First-principles data

According to HISS, interstitial C near the a-Al₂O₃/a-InGaZn₄O₇ interface (depth 1.8 Å in amorphous InGaZn₄O₇ measured from interface 1, bonds to 3 O in the +4 charge state and to 1 O and 2 Zn in the 0 state) (remark: one site in one model; a metastable level in HSE06; the glass itself may hold the carrier; the same calculation in HSE06 missed its lab check) has an E(+1/0) − EV, with EV of amorphous InGaZn₄O₇ of 3.31 eV.